DFT results

Cu2HfSe2S (P21/m)
functional: optB88-vdW
remark: doubtful: it includes the strain energy of another functional's geometry
energy of mixing from Cu2HfS3 and Cu2HfSe3 in the P21/m structure: -11.42 meV/atom